Calculated properties

Interstitial Zr in diamond cubic Si [Fd-3m] (charge +2, spin 1, about C3v symmetry, nucleus: Si with 4 Si at 2.35 to 2.36 Å, 4.54 Å from the atom with the most spin, mean of 6 alike) was studied in HSE06 hybrid DFT (remark: the isotropic part lacks core polarization), where its isotropic part of the ²⁹Si hyperfine tensor equals -7.26 MHz and its ²⁹Si dipolar hyperfine coupling T (A∥ = a$_{iso}$ + 2T) equals -0.23 MHz.